Computed values

At the SevenNet-l3i5 (machine-learned potential) level, orthorhombic FePtNi2 (space group Pmm2) (-0.75% uniaxial strain along [100]) shows an elastic strain energy of 0.341 meV/atom and a stress along the uniaxial loading direction (positive for tension) of -1.157 GPa.
According to rigid-ion Morse (force field), monoclinic magnesium metasilicate (space group Cm) (+0.75% biaxial strain in the (100) plane) has an elastic strain energy of 0.575 meV/atom and an average of the two in-plane principal stresses (tension taken as positive) of 1.206 GPa.
According to Tersoff (force field), orthorhombic silica (space group Ima2) (+0.5% biaxial strain in the (001) plane) has an elastic strain energy of 0.371 meV/atom and an average of the two in-plane principal stresses (tension taken as positive) of 0.625 GPa.
At the MACE-MPA-0 (machine-learned potential) level, SnGeSi2O8 (space group Cmmm) (-0.8% biaxial strain in the (001) plane) shows an elastic strain energy of 1.544 meV/atom and an average of the two in-plane principal stresses (tension taken as positive) of -3.299 GPa.
At the PBE+D3 level, rhombohedral ordered AlAs0.5Sb0.5 (space group R3m) (-1.5% biaxial strain in the (0001) plane) shows an elastic strain energy of 4.972 meV/atom and an average of the two in-plane principal stresses (tension taken as positive) of -2.054 GPa.
According to PET-OMAD-S (machine-learned potential), orthorhombic Ti2NbVN4 (space group Pmmm) (-2% biaxial strain in the (001) plane) has an elastic strain energy of 12.13 meV/atom and an average of the two in-plane principal stresses (tension taken as positive) of -10.33 GPa.
At the PET-OMat-S (machine-learned potential) level, orthorhombic ordered Zr0.5Ti0.5Si2 (space group F222) (+2.25% shear strain between [010] and [100]) shows an elastic strain energy of 2.195 meV/atom and a shear stress component of 1.960 GPa.
At the MACE-MPA-0 (machine-learned potential) level, C40 NbSi2 (space group P6422) (-3.6% biaxial strain in the (0001) plane) shows an elastic strain energy of 50.55 meV/atom and an average of the two in-plane principal stresses (tension taken as positive) of -16.57 GPa.
According to PET-OMat-S (machine-learned potential), wurtzite magnesium telluride (-1% biaxial strain in the (0001) plane) has an elastic strain energy of 1.352 meV/atom and an average of the two in-plane principal stresses (tension taken as positive) of -0.632 GPa.
According to GGA-PBE, tetragonal Cu6InSn (space group P4/mmm) (-0.5% biaxial strain in the (001) plane) (remark: doubtful) has an elastic strain energy of 0.392 meV/atom.
According to EAM (force field), monoclinic TaW3Ag (space group Cm) (-2% uniaxial strain along [001]) has an elastic strain energy of 6.927 meV/atom and a stress along the uniaxial loading direction (positive for tension) of -6.717 GPa.
At the GGA-PBEsol level, rock-salt silver chloride (+3% biaxial strain in the (110) plane) shows an elastic strain energy of 4.124 meV/atom and an average of the two in-plane principal stresses (tension taken as positive) of 1.140 GPa.
According to MACE-MPA-0 (machine-learned potential), tetragonal MnFe2Ga (space group I4/mmm) (+2.25% biaxial strain in the (001) plane, other dimensions held) has an elastic strain energy of 11.89 meV/atom and an average of the two in-plane principal stresses (tension taken as positive) of 6.555 GPa.
At the MACE-MPA-0 (machine-learned potential) level, Ag2MnSnS4 (space group I-42m) (+2% biaxial strain in the (001) plane) shows an elastic strain energy of 2.029 meV/atom and an average of the two in-plane principal stresses (tension taken as positive) of 0.656 GPa.
At the MACE-MPA-0 (machine-learned potential) level, Li6O2ClBr (space group P4/mmm) (+3.6% uniaxial strain along [001]) shows an elastic strain energy of 3.466 meV/atom and a stress along the uniaxial loading direction (positive for tension) of 2.376 GPa.
According to rev-vdW-DF2, Ru2Cl5Br (space group Amm2) (+1.5% biaxial strain in the (001) plane) (remark: doubtful) has an elastic strain energy of 2.508 meV/atom.
According to PET-OMat-S (machine-learned potential), hexagonal Mn3Pt (space group P6_3/mmc) (+4.5% uniaxial strain along [1-100]) has an elastic strain energy of 14.26 meV/atom and a stress along the uniaxial loading direction (positive for tension) of 8.562 GPa.
According to MACE-MPA-0+D3(BJ) (machine-learned potential), rhombohedral Bi3SbTe6 (space group R3m) (+1% biaxial strain in the (0001) plane) has an elastic strain energy of 1.115 meV/atom and an average of the two in-plane principal stresses (tension taken as positive) of 0.528 GPa.
At the rSCAN level, a sheet of C (+2.4% biaxial strain in its plane) shows an elastic strain energy of 36.01 meV/atom and an average in-plane stress (tensile positive) of 9.388 N/m.
At the GFN1-xTB (tight binding) level, monoclinic ZrSi2N4 (space group Pm) (-1% uniaxial strain along [100]) shows an elastic strain energy of 0.258 meV/atom and a stress along the uniaxial loading direction (positive for tension) of -0.705 GPa.
According to GGA-PBE, TaNbFe4In2 (space group R-3m) (+2.4% biaxial strain in the (0001) plane, other dimensions held) has an elastic strain energy of 21.49 meV/atom and an average of the two in-plane principal stresses (tension taken as positive) of 9.821 GPa.
According to PET-MAD-S 1.6 (machine-learned potential), L11 PtCu (space group R-3m) (+1% biaxial strain in the (0001) plane) has an elastic strain energy of 2.869 meV/atom and an average of the two in-plane principal stresses (tension taken as positive) of 3.316 GPa.
According to PET-OMat-S (machine-learned potential), orthorhombic Pd3Sn (space group Pmmn) (-0.8% biaxial strain in the (100) plane) has an elastic strain energy of 1.555 meV/atom and an average of the two in-plane principal stresses (tension taken as positive) of -1.954 GPa.
According to PET-OMat-S (machine-learned potential), rhombohedral MgLa2WO6 (space group R-3) (+1.2% biaxial strain in the (11-20) plane) has an elastic strain energy of -1.873 meV/atom and an average of the two in-plane principal stresses (tension taken as positive) of 0.175 GPa.